Computed values

Q: What does PBEsol + Landauer transport give for Mn impurity at the hcp Ru (11-24)[1-100] symmetric tilt GB (dopant on Ru site, 3.1 dopant atoms/nm²) (remark: the same calculation in r2SCAN missed its lab check on pure metals' clean boundaries; what a magnetic solute adds depends strongly on the functional; may not be converged)?
A: The spin-up RA product is 1.31 fΩ m² and the spin-resolved specific resistance (spin down) is 1.39 fΩ m².

Q: What does PBEsol + Landauer transport give for the CsCl-type RuAl(110) / 12.7 N atoms per nm² / CsCl-type RuAl(110) junction (listed from the bottom up, close-packed rows parallel) (remark: the same calculation in r2SCAN missed its lab check on sharp joins of pure metals; an idealized interface; its magnetic state is unsure; a lower structure may exist)?
A: The spin-up RA product is 5.74 fΩ m² and the spin-resolved specific resistance (spin down) is 5.74 fΩ m².